Simulation summary

| crystal | system | functional | remark | result |
|---|---|---|---|---|
| adsorbed NO on Rh(111) | - | r2SCAN+rVV10//rev-vdW-DF2 | the same calculation in rev-vdW-DF2 missed its lab check; the slab's lower magnetic state isn't used | adsorbate binding energy (negative = attractive) -2.76 eV; formation energy w.r.t. NH3(g) + H2O(g) + H2(g) 1.70 eV |
| polar orthorhombic (Pca21) ZrO2 with Zn on 3.12% of the cation sites and Mo on 3.12% of the cation sites | no applied stress, one SQS realization with cell contents Zr30ZnMoO64 | r2SCAN+rVV10 | - | effective coordination number (ECN) of Zn 5.4; mean bond distance of Zn to its bonded neighbours 2.128 Å; effective coordination number (ECN) of Zr 6.7; mean bond distance of Zr to its bonded neighbours 2.142 Å; effective coordination number (ECN) of Mo 5.9; mean bond distance of Mo to its bonded neighbours 1.954 Å |
| an isolated pair of neutral Te and Pt atoms | lowest electronic state found, classical scattering by the repulsive part of the potential, Pt striking Te at rest, by laboratory energy | scalar-relativistic r2SCAN | not checked against measurements | Sn(E = 253 eV) 687 eV Å²; Sn(E = 759 eV) 1380 eV Å²; Sn(E = 2529 eV) 2680 eV Å²; Sn(E = 7587 eV) 4530 eV Å² |
| gas-phase reaction ZrBr(OMe)3 → ZrBr(OMe)2 + OMe | - | CCSD(T)//PBE0-D3(BJ) | not checked against measurements | reaction enthalpy for bond cleavage at 298 K 478.8 kJ mol⁻¹ |